{"compound": "fcc Rh Σ7(321)[-111] symmetric tilt GB with O solute", "system": "solute coverage of 1.23 nm⁻²", "method": "DFT-PBEsol", "remark": "the same calculation in r2SCAN missed its lab check", "ΔE_seg of the lowest-energy segregation site vs. the most stable bulk Rh site (negative = favourable) [eV]": -1.22}